an N vacancy in the near-interface region of a SiO2/Si3N4 heterostructure (a-Si3N4 side, 4.6 Å from interface 1, site with 3 Si nearest neighbors) was studied in HSE (remark: one site in one model; the glass itself may hold the carrier; not converged with the cell's size; this method missed its lab check), where its transition level above valence band of amorphous SiO2 (-2/-3) equals 6.61 eV and its transition level below conduction band of amorphous SiO2 (-2/-3) equals 0.86 eV.

The Pd(Ga) defect in wurtzite GaN (total spin moment of 2 μB in the -1 charge state and 1 μB in the -2 charge state) was studied in HSE (remark: such values missed their lab check), where its relaxation energy (charge -1, from the geometry of charge -2) equals 0.54 eV, its Huang Rhys factor (charge -1, from the geometry of charge -2) equals 12, its effective phonon energy (charge -1, along the -1/-2 configuration coordinate) equals 39 meV, its relaxation energy (charge -2, from the geometry of charge -1) equals 0.53 eV, its Huang Rhys factor (charge -2, from the geometry of charge -1) equals 12 and its effective phonon energy (charge -2, along the -1/-2 configuration coordinate) equals 36 meV.

the gas-phase ligand exchange Ir(MeCp)(chd) + AlH3 → IrH(chd) + AlH2(MeCp) (chd: 1,3-cyclohexadiene) was studied in ωB97X-D3(BJ), where its Ir-C distance (reacting bond in the first reactant) equals 2.18 Å, its Ir-C Mayer bond order (reacting bond in the first reactant) equals 2.12, its Hirshfeld charge on the Ir in the first reactant equals 0.15 e, its Al-H distance (reacting bond in the second reactant) equals 1.59 Å, its Al-H Mayer bond order (reacting bond in the second reactant) equals 0.95 and its Hirshfeld charge on the Al in the second reactant equals 0.49 e.

Within r²SCAN ΔSCF on HSE06 geometries, a Hf atom (bonded to 6 O at 1.92 to 2.58 Å; 2.2 Å from the defect's centre; 4.7 Å into the amorphous HfO2 from the interface) at an O vacancy (charge +2; 5.5 Å into the amorphous HfO2 from the interface) in a stack of bilayer of a-HfO2 on top of a-SiO2 (remark: atoms' shifts narrowly missed their lab check; one small model of the interface; the frozen core made Hf's shifts 21% too large in test molecules) is found to have a core-level Hf 4f binding-energy shift (relative to the same atom without the defect) of 0.61 eV.